Computed values

When BaCa3Mg8N8 in P-3m1 is calculated with r2SCAN, the E_f is -0.89 eV/atom.
When tetragonal CaLaMgPN4 in I-4 is calculated with r2SCAN, the E_f is -1.20 eV/atom.